Calculated properties

A Ga atom (neighbours O at 1.82, 1.88 and 1.98 Å; H at 2.13 Å; nearest metal Ga at 3.06 Å; 1.82 Å from the defect) with the most spin in its sphere at an O vacancy holding one H (charge 0; as H on metal; the missing O was bonded to 1 In and 2 Ga; nearest metals Ga at 1.8 Å, Ga at 1.9 Å, In at 2.5 Å, In at 3.3 Å and Ga at 3.4 Å) in a-InGaO (In:Ga = 1:2) was studied in LAK on r2SCAN geometries (remark: not checked against measurements; a learned potential made the glass; the isotropic part lacks core polarization; this form is never the stable one in HSE06), where its ⁶⁹Ga isotropic HFC constant equals 2361 MHz, its gallium-69 principal hyperfine value of least magnitude equals 2296 MHz, its ⁶⁹Ga hyperfine principal value (intermediate in magnitude) equals 2297 MHz and its ⁶⁹Ga hyperfine principal value (largest in magnitude) equals 2490 MHz. Within DFT-r2SCAN, a Ga atom (neighbours O at 1.89, 1.90, 1.92 and 2.31 Å; nearest metal Ga at 2.70 Å; 2.25 Å from the defect) with the most spin in its sphere at an O vacancy holding one H (charge 0; as H on metal; the missing O was bonded to 2 Ga and 1 Zn; nearest metals Zn at 1.7 Å, Ga at 1.8 Å, Ga at 2.2 Å, Zn at 3.8 Å and Zn at 3.8 Å) in amorphous Ga-Zn oxide (Ga:Zn = 2:1) (remark: not checked against measurements; a learned potential made the glass; the structure isn't a minimum in HSE06; it may ionize in a larger cell; this method's Ga and In couplings were 30 to 70% too small in two measured radicals; the isotropic part lacks core polarization; this form is never the stable one in HSE06) is found to have a ⁶⁹Ga isotropic HFC constant of 3169 MHz, a gallium-69 principal hyperfine value of least magnitude of 3105 MHz, a ⁶⁹Ga hyperfine principal value (intermediate in magnitude) of 3107 MHz and a ⁶⁹Ga hyperfine principal value (largest in magnitude) of 3294 MHz. Within DFT-r2SCAN, a Ga atom (neighbours O at 1.81, 1.85 and 1.85 Å; nearest metal In at 2.97 Å; 1.63 Å from the defect) at an O vacancy with one H 2.3 Å away (charge 0; as H on metal; the missing O was bonded to 2 In and 1 Ga; the metals nearest to the vacant site are Ga at 1.6 Å, In at 1.9 Å, In at 3.3 Å, In at 3.4 Å and Ga at 3.6 Å) in amorphous phase of In-Ga-Zn-O with 2:3:1 cation stoichiometry (remark: not checked against measurements; a learned potential made the glass; this method's Ga and In couplings were 30 to 70% too small in two measured radicals; the isotropic part lacks core polarization; this form is never the stable one in HSE06) is found to have a ⁶⁹Ga isotropic HFC constant of 950 MHz, a gallium-69 principal hyperfine value of least magnitude of 892 MHz, a ⁶⁹Ga hyperfine principal value (intermediate in magnitude) of 898 MHz and a ⁶⁹Ga hyperfine principal value (largest in magnitude) of 1060 MHz. The metal with the most spin at an O vacancy holding one H (charge 0; with one electron trapped on metals) in a-InGaZnO₄ obtained at a quenching rate of 270 K ps⁻¹ was studied in HSE06 on r2SCAN geometries (remark: not checked against measurements; a learned potential made the glass; this method's Ga and In couplings were 30 to 70% too small in two measured radicals; the isotropic part lacks core polarization; such forms are almost never the stable ones; most sites may ionize in a larger cell), where its mean ⁶⁹Ga Fermi-contact hyperfine coupling across 5 sites where that is Ga equals 1959 MHz, its lowest ⁶⁹Ga Fermi-contact hyperfine coupling across 5 sites where that is Ga equals 1123 MHz, its highest isotropic hyperfine coupling of gallium-69 over 5 sites where that is Ga equals 4215 MHz and its 1σ scatter of the ⁶⁹Ga Fermi contact term A_iso across 5 sites where that is Ga equals 1277 MHz. Within DFT-r2SCAN, a Ga atom (neighbours O at 1.87, 1.89, 1.93, 1.99 and 2.01 Å; nearest metal Zn at 2.80 Å; 3.84 Å from the defect) at an O vacancy holding one H (charge 0; as H on metal; the missing O was bonded to 2 Ga and 1 Zn; nearest metals Ga at 1.7 Å, Zn at 2.0 Å, Ga at 2.3 Å, Zn at 3.2 Å and Ga at 3.3 Å) in amorphous phase of In-Ga-Zn-O with 1:3:6 cation stoichiometry (remark: not checked against measurements; a learned potential made the glass; this method's Ga and In couplings were 30 to 70% too small in two measured radicals; the isotropic part lacks core polarization; this form is never the stable one in HSE06) is found to have a ⁶⁹Ga isotropic HFC constant of 72.2 MHz, a gallium-69 principal hyperfine value of least magnitude of 68.6 MHz, a ⁶⁹Ga hyperfine principal value (intermediate in magnitude) of 69.1 MHz and a ⁶⁹Ga hyperfine principal value (largest in magnitude) of 78.8 MHz. A Ga atom (neighbours O at 1.84 and 1.92 Å; H at 1.63 Å; nearest metal In at 2.88 Å; 1.63 Å from the defect) with the most spin in its sphere at an O vacancy holding one H (charge 0; as H on metal; the missing O was bonded to 3 In and 1 Ga; nearest metals Ga at 1.7 Å, In at 2.2 Å, In at 2.7 Å, In at 2.8 Å and Ga at 3.5 Å) in a-InGaO (In:Ga = 1:1) was studied in HSE06 on r2SCAN geometries (remark: not checked against measurements; a learned potential made the glass; this method's Ga and In couplings were 30 to 70% too small in two measured radicals; the isotropic part lacks core polarization; this form is never the stable one in HSE06), where its ⁶⁹Ga isotropic HFC constant equals 2201 MHz, its gallium-69 principal hyperfine value of least magnitude equals 2120 MHz, its ⁶⁹Ga hyperfine principal value (intermediate in magnitude) equals 2127 MHz and its ⁶⁹Ga hyperfine principal value (largest in magnitude) equals 2358 MHz. Within LAK on r2SCAN geometries, a Ga atom (neighbours O at 1.84, 1.85, 1.88 and 1.90 Å; nearest metal Ga at 3.08 Å; 4.25 Å from the defect) at an O vacancy holding one H (charge 0; as H on metal; the missing O was bonded to 2 Ga and 2 Zn; nearest metals Zn at 1.8 Å, Ga at 1.9 Å, Ga at 2.0 Å, Zn at 2.2 Å and Ga at 3.3 Å) in a-GaZnO (Ga:Zn = 5:1) (remark: not checked against measurements; a learned potential made the glass; it may ionize in a larger cell; the isotropic part lacks core polarization; this form is never the stable one in HSE06) is found to have a ⁶⁹Ga isotropic HFC constant of 110 MHz, a gallium-69 principal hyperfine value of least magnitude of 107 MHz, a ⁶⁹Ga hyperfine principal value (intermediate in magnitude) of 107 MHz and a ⁶⁹Ga hyperfine principal value (largest in magnitude) of 115 MHz.